Calculations on the Al(La)–O(i) pair in hexagonal lanthanum oxide (P-3m1, no. 164) (charge -2) with r2SCAN yield an average partial charge from Bader analysis of 2 oxygen atoms 3.5 Å away from the defect center of -1.53 e, an average partial charge from Bader analysis of 2 oxygen atoms 3.7 Å away from the defect center of -1.41 e, an average partial charge from Bader analysis of 2 oxygen atoms 4.2 Å away from the defect center of -1.36 e, an average partial charge from Bader analysis of 2 lanthanum atoms 4.4 Å away from the defect center of 2.08 e, an average partial charge from Bader analysis of 2 lanthanum atoms 4.5 Å away from the defect center of 2.07 e and a Bader partial charge q on one lanthanum atom lying 4.7 Å from the defect center of 2.08 e. With r2SCAN, we obtain for the Al(Zr)–Y(Zr) pair in monoclinic zirconia (P2_1/c, no. 14) (charge -2, atom: O with 1 Al at 1.87 Å, 1 Zr at 2.08 Å and 1 Y at 2.25 Å, 1.9 Å from the defect) a ground-state Bader charge of O of -1.45 e and a change in O Bader charge relative to the perfect crystal of -0.15 e. With r2SCAN, we obtain for Al on Sc's site next to Zr on Sc's site in cubic Sc2O3 (Ia-3) (charge +1, on the Sc site with 6 O at 2.12 Å and the Sc site with 6 O at 2.08 to 2.16 Å, atom: O with 1 Al at 2.01 Å, 1 Zr at 2.08 Å and 2 Sc at 2.20 Å, 2.0 Å from the defect) a ground-state Bader charge of O of -1.44 e and a change in O Bader charge relative to the perfect crystal of -0.06 e. Calculations on an O atom (bonded to C and Ti, and to Si of the surface; one of 2 alike) of intact adsorbed Ti(OiPr)4 on bare (0001) face of beta-Si3N4 (coverage 0.67 per nm²) with r2SCAN on r2SCAN+rVV10 geometries (remark: the surface is metastable, as it has a lower form) yield a ground-state Bader charge of O of -1.35 e, a Bader charge of O with the core hole (hole charge included) of -0.81 e and an extra electrons in the adsorbate's Bader volumes with the core hole relative to the ground state (overestimate of charge transfer) of 0.19. With r2SCAN, we obtain for the Al(Zr)–Y(Hf) pair in ordered Hf0.5Zr0.5O2 (Pc, no. 7) (polar orthorhombic phase, Hf and Zr in alternate (001) planes, charge -2, atom: O with 1 Al at 1.86 Å, 1 Zr at 2.09 Å and 1 Y at 2.30 Å, 1.9 Å from the defect) a ground-state Bader charge of O of -1.45 e and a change in O Bader charge relative to the perfect crystal of -0.13 e. Calculations on a surface O atom (bonded to H and Zn, and to In of the adsorbate; donating an H bond to O; 0.5 Å above the adsorbate-free surface's top heavy atom) beside the adsorbed product of the step O-H* + InEt3 → O-InEt2* + C2H6 on hydroxylated wz-ZnO(0001) (5.6 μ-OH nm⁻²) (coverage 0.92 per nm²) with r2SCAN on r2SCAN+rVV10 geometries (remark: the slab has an unscreened polarization field; the product may have lower forms) yield a ground-state Bader charge of O of -1.34 e and a Bader charge of O with the core hole (hole charge included) of -0.86 e. With r2SCAN on r2SCAN+rVV10 geometries, we obtain for a surface O atom (bonded to H and 2 Sn; level with the adsorbate-free surface's top heavy atom) beside reacted acetylacetone (enol) (split into C5H7O2 (on Sn) and H (on O)) on bare rutile SnO2(110) (coverage 0.78 per nm²) (remark: other products may be lower) a ground-state Bader charge of O of -1.28 e and a Bader charge of O with the core hole (hole charge included) of -0.84 e. Calculations on a surface O atom (bonded to Ga and Zn, and to Sn of the adsorbate; 0.8 Å below the adsorbate-free surface's top heavy atom) beside the adsorbed product of the step O-SnBr3* + H2O → O-SnBr2(OH)* + HBr (earlier: SnBr4 binds at O-H and loses Br as HBr) on a-InGaZnO4 (6.9 OH/nm²) (coverage 0.86 per nm²) with r2SCAN on r2SCAN+rVV10 geometries (remark: one small patch, and a learned potential made the glass; the surface is metastable, as it has a lower form; the product may have lower forms) yield a ground-state Bader charge of O of -1.25 e and a Bader charge of O with the core hole (hole charge included) of -0.77 e. With r2SCAN on r2SCAN+rVV10 geometries, we obtain for an O atom (bonded to H and P; donating an H bond to O; O-P 1.57 Å) of intact adsorbed BuPO3H2 on hydroxylated (001) surface of anatase TiO2 with 4.7 terminal OH groups per nm² (coverage 0.78 per nm²) (remark: the real surface's full reconstruction is left out) a ground-state Bader charge of O of -1.46 e, a Bader charge of O with the core hole (hole charge included) of -0.88 e and an extra electrons in the adsorbate's Bader volumes with the core hole relative to the ground state (overestimate of charge transfer) of 0.18. With r2SCAN on r2SCAN+rVV10 geometries, we obtain for an O atom (in C2H6ClO3Si; bonded to 2 O) of the adsorbed product of the step O-SiMe2Cl* + O3 → O-SiMeCl(OOOMe)* (earlier: SiMe2Cl2 binds at O-H and loses Cl as HCl) on (101) face of alpha-cristobalite SiO2 carrying 4.9 hydroxyls per square nanometre as single silanols (coverage 0.61 per nm²) (remark: the product may have lower forms; less sure, as electrons probably drifted into a level that the hole pulls down) a Bader charge of O with the core hole (hole charge included) of 0.01 e and an extra electrons in the adsorbate's Bader volumes with the core hole relative to the ground state (overestimate of charge transfer) of 0.08. Calculations on an O atom (bonded to C and Hf; O-C 1.43 Å, O-Hf 1.97 Å; one of 2 alike) of intact adsorbed Hf(OtBu)4 on a-Al2O3 (7.2 OH/nm²) (coverage 0.45 per nm²) with r2SCAN on r2SCAN+rVV10 geometries (remark: one small patch, and a learned potential made the glass; the surface is metastable, as it has a lower form; partly dissociated, with a bond stretched by over 18%; a bond of the surface opens) yield a ground-state Bader charge of O of -1.21 e, a Bader charge of O with the core hole (hole charge included) of -0.71 e, an extra electrons in the adsorbate's Bader volumes with the core hole relative to the ground state (overestimate of charge transfer) of 0.09 and a range of initial-state O 1s core-level shifts among like atoms (max − min) of 0.06 eV. With r2SCAN on r2SCAN+rVV10 geometries, we obtain for a surface O atom (bonded to H and Ge, and to Mg of the adsorbate; 0.1 Å below the adsorbate-free surface's top heavy atom) beside the adsorbed product of the step O-H* + MgCp2 → O-Mg(C5H5)* + CpH on Ge(100)-(2×1) with every dimer capped by one OH and one H, the OH groups aligned on one side of the row (coverage 0.78 per nm²) (remark: the product may have lower forms) a ground-state Bader charge of O of -1.33 e and a Bader charge of O with the core hole (hole charge included) of -0.85 e. With r2SCAN on r2SCAN+rVV10 geometries, we obtain for an O atom (bonded to O, and to Ga of the surface) of intact adsorbed O3 on bare In0.5Ga0.5As(110) (coverage 0.69 per nm²) (remark: the alloy is an ordered stand-in; at best metastable, as a reacted form is lower) a ground-state Bader charge of O of -0.56 e. Calculations on an O atom (bonded to 2 Si of the surface) of reacted O2 (split into O (on Si) and O (on Ge and Si)) on bare Si0.5Ge0.5(100) slab with surface dimers buckled in a p(2 × 2) pattern (coverage 0.82 per nm²) with r2SCAN on r2SCAN+rVV10 geometries (remark: one random arrangement of the alloy; other products may be lower) yield a ground-state Bader charge of O of -1.60 e, a Bader charge of O with the core hole (hole charge included) of -0.94 e and an extra electrons in the adsorbate's Bader volumes with the core hole relative to the ground state (overestimate of charge transfer) of 0.36. With r2SCAN, we obtain for the Zr(Hf)–Va(O) pair in m-hafnium oxide (charge -2, on the O site with 4 Hf at 2.14 to 2.25 Å) (remark: the ground state's spin is unsure; the vacancy's electrons may be shared out unevenly) a Bader partial charge q on one oxygen atom lying 4.3 Å from the defect center of -1.30 e and a Bader partial charge q on one hafnium atom lying 4.3 Å from the defect center of 2.61 e. Calculations on a surface O atom (bonded to H and 2 Pt; 0.5 Å above the adsorbate-free surface's top heavy atom) beside the adsorbed product of the step RuCp2 → C10H9Ru* + H* (RuCp2 dissociates at a C-H bond of a ring) on Pt(111) with one fcc-bound O atom per four top-layer Pt atoms (2×2 periodicity) (coverage 0.94 per nm²) with r2SCAN on r2SCAN+rVV10 geometries (remark: the program warned about the relaxation's electronic state; the product may have lower forms) yield a ground-state Bader charge of O of -1.01 e and a Bader charge of O with the core hole (hole charge included) of -0.77 e.